Computed values

formula  space group  system  theory  result
SrAl2O4  Pnma  interstitial Ag  r2SCAN, against HSE06's band edges  donor level below the CBM 0.99 eV; energy of the defect's acceptor level (E<sub>VBM</sub> = 0) 5.27 eV; depth ΔE of the deepest defect level from the closer of E<sub>c</sub> and E<sub>v</sub> 1.01 eV
pyrite-type CdSe<sub>2</sub>  -  interstitial hydrogen atom (H<sub>i</sub>)  r2SCAN+rVV10, against HSE06's band edges  donor level below the CBM 1.18 eV; energy of the defect's acceptor level (E<sub>VBM</sub> = 0) 0.32 eV; depth ΔE of the deepest defect level from the closer of E<sub>c</sub> and E<sub>v</sub> 0.32 eV; formation energy of interstitial H⁺ with the Fermi level at the valence band maximum 1.29 eV
SnCaSeS  R3m, No. 160  interstitial hydrogen atom (H<sub>i</sub>)  r2SCAN+rVV10, against HSE06's band edges  donor level below the CBM 1.15 eV; energy of the defect's acceptor level (E<sub>VBM</sub> = 0) 0.46 eV; depth ΔE of the deepest defect level from the closer of E<sub>c</sub> and E<sub>v</sub> 0.46 eV; formation energy of interstitial H⁺ with the Fermi level at the valence band maximum 1.27 eV
TaRb<sub>3</sub>O<sub>4</sub>  Pnma, No. 62  interstitial hydrogen atom (H<sub>i</sub>)  r2SCAN, against HSE06's band edges  donor level below the CBM 1.35 eV; energy of the defect's acceptor level (E<sub>VBM</sub> = 0) 3.81 eV; depth ΔE of the deepest defect level from the closer of E<sub>c</sub> and E<sub>v</sub> 1.35 eV; ΔE<sub>form</sub>(H_i, q = +1, E<sub>F</sub> = E<sub>VBM</sub>) for a H<sub>2</sub> gas reservoir -2.28 eV
wurtzite-derived beryllium silicon nitride  -  interstitial fluorine atom (F<sub>i</sub>)  r2SCAN, against HSE06's band edges  donor level below the CBM 4.55 eV; energy of the defect's acceptor level (E<sub>VBM</sub> = 0) 2.40 eV; depth ΔE of the deepest defect level from the closer of E<sub>c</sub> and E<sub>v</sub> 2.40 eV
BeMgSe<sub>2</sub>  I-42d, No. 122  substitutional phosphorus on the selenium site (P<sub>Se</sub>)  r2SCAN, against HSE06's band edges  donor level below the CBM 2.89 eV; depth ΔE of the deepest defect level from the closer of E<sub>c</sub> and E<sub>v</sub> 1.23 eV; P acceptor ionization energy 1.23 eV
Se<sub>2</sub>S<sub>7</sub>  C2, No. 5  substitutional arsenic on the selenium site (As<sub>Se</sub>)  r2SCAN+rVV10, against HSE06's band edges  donor level below the CBM 2.31 eV; energy of the defect's acceptor level (E<sub>VBM</sub> = 0) 1.70 eV; depth ΔE of the deepest defect level from the closer of E<sub>c</sub> and E<sub>v</sub> 1.27 eV; peak position of the acceptor luminescence band 1.47 eV; classical capture barrier 2.30 eV
RuZn<sub>8</sub>Mg<sub>31</sub>O<sub>40</sub>  Cmmm, No. 65  interstitial hydrogen atom (H<sub>i</sub>)  r2SCAN, against HSE06's band edges  donor level below the CBM 1.16 eV; depth ΔE of the deepest defect level from the closer of E<sub>c</sub> and E<sub>v</sub> 1.16 eV; energy of the defect's acceptor level (E<sub>VBM</sub> = 0) 1.87 eV; formation energy of interstitial H⁺ with the Fermi level at the valence band maximum 1.75 eV
Cu<sub>2</sub>K<sub>4</sub>Te<sub>2</sub>S  P-1, No. 2  substitutional nickel on the copper site (Ni<sub>Cu</sub>)  r2SCAN, against HSE06's band edges  donor level below the CBM 1.33 eV; depth ΔE of the deepest defect level from the closer of E<sub>c</sub> and E<sub>v</sub> 0.52 eV; classical capture barrier 0.79 eV; peak position of the acceptor luminescence band 1.01 eV
Al<sub>3</sub>CdSb<sub>3</sub>Te  Pmm2, No. 25  interstitial hydrogen atom (H<sub>i</sub>)  r2SCAN, against HSE06's band edges  donor level below the CBM 0.99 eV; energy of the defect's acceptor level (E<sub>VBM</sub> = 0) 0.50 eV; depth ΔE of the deepest defect level from the closer of E<sub>c</sub> and E<sub>v</sub> 0.50 eV; formation energy of interstitial H⁺ with the Fermi level at the valence band maximum 1.11 eV
ZnCu<sub>2</sub>SiTe<sub>4</sub>  Pmn2<sub>1</sub>, No. 31  interstitial hydrogen atom (H<sub>i</sub>)  r2SCAN, against HSE06's band edges  donor level below the CBM 0.94 eV; energy of the defect's acceptor level (E<sub>VBM</sub> = 0) 0.24 eV; depth ΔE of the deepest defect level from the closer of E<sub>c</sub> and E<sub>v</sub> 0.24 eV; formation energy of interstitial H⁺ with the Fermi level at the valence band maximum 1.54 eV
BeTe  F-43m  interstitial H  r2SCAN, against HSE06's band edges  donor level below the CBM 1.81 eV; depth ΔE of the deepest defect level from the closer of E<sub>c</sub> and E<sub>v</sub> 0.88 eV; energy of the defect's acceptor level (E<sub>VBM</sub> = 0) 0.88 eV; formation energy of interstitial H⁺ with the Fermi level at the valence band maximum 1.53 eV